When an O atom (bonded to 3 In and 1 Zn; 3.26 Å from the defect) at an O vacancy (charge 0; the missing O was bonded to 2 Ga and 3 Zn; nearest metals Zn at 1.7 Å, Ga at 1.7 Å, Ga at 2.3 Å, Zn at 2.4 Å and Zn at 2.5 Å) in InGaZnO₄ in a low-density amorphous state at 5.53 g/cm³ is calculated with r2SCAN meta-GGA (remark: not checked against measurements; a learned potential made the glass; with the core hole its sign may differ), the initial-state O 1s core-level binding energy shift relative to the O average in the defect-free film is 0.19 eV and the change in the atom's initial-state O 1s binding energy on introducing the defect is 0.11 eV.
We ran transition-state theory on r2SCAN+rVV10 on bis(ethylcyclopentadienyl)ruthenium adsorbed on a full inhibitor layer of 1,3-dimethylimidazol-2-ylidene (bound by IMe + H* → C5H9N2*; 0.7 per nm²) on amorphous SiO₂ with a methylated surface, used as a model of SiOCH, having 2.8 Si-CH₃ and 1.4 OH per square nanometer (1.45 nm² of surface per supercell) (remark: not checked against measurements; one patch of a glass that a learned potential made; the slab may have a lower form; with estimated vibrations) and found that its Arrhenius Ea for molecular desorption at 250 °C is 0.79 eV, its log10 of the pre-exponential factor for molecular desorption in s⁻¹ at 250 °C is 18.2, its log10 k_des (k_des in s⁻¹) for desorption of the intact molecule at 150 °C is 8.8, its log10 k_des (k_des in s⁻¹) for desorption of the intact molecule at 250 °C is 10.7 and its log10 k_des (k_des in s⁻¹) for desorption of the intact molecule at 350 °C is 11.9.